Computed values

1. SiO2 (amorphous, 4.1 surface OH per nm²), C atom (in C2H6HfO2; bonded to 3 H and O; 0.9 Å above the adsorbate-free surface's top heavy atom) of the adsorbed product of the step O-H* + O-Hf(OMe)3* → (O)2Hf(OMe)2* + MeOH (earlier: Hf(OMe)4 monomer binds at O-H and loses OMe as MeOH), adsorbed at an areal density of 0.69/nm²: HSE06 ΔSCF on r2SCAN+rVV10 geometries (remark: not checked against measurements; one small patch, and a learned potential made the glass; the surface is metastable, as it has a lower form; the product may have lower forms) core-level C 1s binding-energy shift (relative to C bonded to 3 H and O in gaseous Hf(OMe)4) 0.60 eV
2. Al2O3 (amorphous, 7.2 surface OH per nm²), C atom (bonded to 2 O and C) of intact adsorbed acetic acid, adsorbed at an areal density of 0.90/nm²: r2SCAN ΔSCF on r2SCAN+rVV10 geometries (remark: not checked against measurements; one small patch, and a learned potential made the glass; the surface is metastable, as it has a lower form; less sure, as electrons probably drifted into a level that the hole pulls down) core-level C 1s binding-energy shift (relative to C bonded to 2 O and C in gaseous AcOH) -0.09 eV, final-state (screening) part of the C 1s shift (relative to C bonded to 2 O and C in gaseous AcOH) -1.31 eV
3. pristine Ru(0001), C atom (bonded to 3 C and Pt) of intact adsorbed Pt(MeCp)Me3, adsorbed at an areal density of 0.99/nm²: PBEsol ΔSCF on r2SCAN+rVV10 geometries (remark: not checked against measurements; partly dissociated, with a bond stretched by over 18%; at best metastable, as a reacted form is lower) core-level C 1s binding-energy shift (relative to C bonded to 3 C and Pt in gaseous Pt(MeCp)Me3, after adding the adsorbate-free surface's work function) -0.91 eV
4. diamond cubic Si, C_Si–In_Si pair, charge -1, atom: C with 3 Si at 1.95 Å and 1 In at 2.31 Å, part of the defect: HSE06 ΔSCF on r2SCAN geometries (remark: such values missed their lab check; one k-point can split like atoms by about 0.3 eV) core-level C 1s binding-energy shift (relative to C on Si's site at charge 0) -1.04 eV
5. Mo(110)-(2×1)-O (θ = 1/2, 3-fold hollow sites), C atom (in C2H6N; bonded to 3 H and N; one of 2 alike) of reacted HfCp(NMe2)3 (split into C9H17HfN2 (on Mo and O) and C2H6N (on Mo)), adsorbed at an areal density of 0.89/nm²: PBEsol ΔSCF on r2SCAN+rVV10 geometries (remark: not checked against measurements; other products may be lower) core-level C 1s binding-energy shift (relative to C bonded to 3 H and N in gaseous HfCp(NMe2)3, after adding the adsorbate-free surface's work function) -0.27 eV
6. monoclinic HfO2(-111) fluorinated to 18.3 F atoms/nm², C atom (bonded to 3 H and C) of intact adsorbed acetic acid, adsorbed at an areal density of 0.76/nm²: PBEsol ΔSCF on r2SCAN+rVV10 geometries (remark: not checked against measurements; the surface is metastable, as it has a lower form; a bond of the surface opens) core-level C 1s binding-energy shift (relative to C bonded to 3 H and C in gaseous AcOH) 0.26 eV